r2SCAN run on monoclinic Tl3AgTe2(100) surface (space group #14), 9.9-Å-thick slab finished: ionization potential = 4.63 eV
HISS run on Al2Mg2S2Se3, neutral selenium vacancy (VSe) (6-fold site) in a sheet, simulation box of 36 atoms finished: ionization potential = 3.22 eV
r2SCAN run on Hf2SnSe6, sheet finished: ionization potential = 6.18 eV
WC run on orthorhombic ordered PbSe0.5Te0.5(100) surface (space group #31), 11.4-Å-thick slab finished: ionization potential = 4.61 eV
TM run on α-zirconium nitride chloride, two-dimensional crystal, 2-layer slab finished: ionization potential = 6.51 eV
r2SCAN run on monoclinic ordered Ga0.2Al0.8P0.8As0.2(010) surface (space group #8), 3.9-Å-thick slab finished: ionization potential = 6.13 eV
HSE06 run on tetragonal Tl2SeI4(101) surface (space group #139), 17.6-Å-thick slab finished: ionization potential = 5.82 eV
r²SCAN+D3(BJ) run on ZrS2Br2, two-dimensional crystal finished: ionization potential = 6.43 eV